DFT results

crystal, symmetry, system, functional, remark, result
pristine Si(001)(2×1), -, "band of the torsion of BH2 bonded to Si (one mode per cell) at the reacting site after the step BH3(g) → BH2* + H* (at the two atoms of one dimer (bare Si and bare Si)), 2.4 nm² surface cell", r2SCAN+rVV10, the product may have lower forms, harmonic frequency 479 cm^-1
(101) surface of α-cristobalite SiO2 with 4.9 Q³ silanols/nm², -, "band of the Mo-O stretch of OH bonded to Mo (mixed with the motion of the slab's own bonds; one mode per cell) at the reacting site after the step O-MoCl4* + H2O → O-MoCl3(OH)* + HCl (earlier: MoCl5 binds at O-H and loses Cl as HCl), 1.6 nm² surface cell", GGA-PBEsol, "such values missed their lab check in r2SCAN+rVV10; the product may have lower forms; less sure, as it couples to atoms that were held", harmonic frequency 729 cm^-1
β-Si3N4(0001) with surface densities of 6.0 nm⁻² for NH2 and 6.0 nm⁻² for NH, -, "gain peak (mostly the C-H stretch of CH3 bonded to N; the higher in wavenumber of 2 such) in the infrared difference spectrum (after less before, reacting groups only, field normal to the surface, 20 cm-1 line width) of the step N-H* + Hf(NMe2)4 → N-Hf(NMe2)3* + HNMe2, 1.5 nm² surface cell", r2SCAN+rVV10, such values missed their lab check in r2SCAN+rVV10; the product may have lower forms, harmonic frequency 3084 cm^-1
monoclinic HfO2, "P21/c, no. 14", "complex of a Lu atom occupying a Hf lattice site and a C atom occupying an O lattice site, charge +3, at a 3-fold site of O, C1 symmetry, local vibrational mode: the highest of 3", HSE06 at r2SCAN's lattice, "its lab check passed, but had no case like this; the structure may be metastable in r2SCAN", harmonic vibrational frequency 1342 cm^-1
4H-SiC, -, "complex of a C-on-Si antisite and an As atom occupying a Si lattice site, 4H polytype, charge +1, C1 symmetry, local vibrational mode: the 2nd highest of 6 found about its light atoms, mostly of atoms other than the defect's C, in a phonon gap", PBEsol at r2SCAN's lattice, "its lab check passed, but had no case like this; the defect has a further local mode, which wasn't calculated", harmonic vibrational frequency 701 cm^-1